First-principles data

Task: estimate the PET-OMat-S (machine-learned potential) result for trigonal Ga3PAs2 (P3m1).
Answer: G_VRH 40.92 GPa, isotropic Young's modulus in the Voigt–Reuss–Hill (VRH) scheme 101.1 GPa, elastic stiffness c11 125.0 GPa, elastic stiffness c12 36.77 GPa, elastic stiffness c13 28.97 GPa and elastic stiffness c33 134.9 GPa

Task: estimate the r²SCAN result for hexagonal CoSe (cobalt monoselenide) (P63/mmc) (-3.6% [0001] uniaxial strain) (remark: without LO-TO splitting).
Answer: ω_max(Γ) 265 cm^-1

Task: estimate the HSE06 result for trigonal WHf3Se2Te6 (P3m1).
Answer: theoretical bandgap 0.00 eV

Task: estimate the PBEsol result for GaB2N3 (Imm2).
Answer: volume per atom 7.4 Å3/atom

Q: What does PBEsol give for SnGeSi2O8 (Pm) (+0.8% uniaxial strain along [001])?
A: The electron effective mass m* is 0.32 m_e.

Q: What does PBE give for orthorhombic AgCu3Ni2Sn2 (Amm2)?
A: The DOS near E_F (about ±0.2 eV) is 0.459 states/eV per atom.

Task: estimate the r²SCAN result for AuIn4 (Ccce) (-1% biaxial strain in the (010) plane).
Answer: DOS near E_F (about ±0.2 eV) 0.383 states/eV per atom and direction-averaged in-plane stress σ_ip (positive for tension) -0.556 GPa

Task: estimate the r2SCAN+rVV10 result for orthorhombic AgFeH4 (Cmmm).
Answer: DOS near E_F (about ±0.2 eV) 0.466 states/eV per atom, spin polarization near E_F -78.88 % and maximum atom-resolved spin moment 2.337 Bohr magnetons

Q: What does MACE-MPA-0 (machine-learned potential) give for trigonal BeCdZnS3 (P3m1)?
A: The bulk elastic modulus is 63 GPa.

Task: estimate the PBEsol result for cubic LiWO3 (Pm-3m) (remark: doubtful).
Answer: DOS near E_F (about ±0.2 eV) 0.194 states/eV per atom

Q: What does r2SCAN+D3(BJ)-ATM give for tetragonal Ba2BiNbO6 (P4/mmm) (P = 7.5 GPa)?
A: The DOS near E_F (about ±0.2 eV) is 0.130 states/eV per atom.

Task: estimate the vdW-DF-cx result for tetragonal KNaAl2Te4 (I422) (-1.5% [001] uniaxial strain).
Answer: volume per atom 30.1 Å3/atom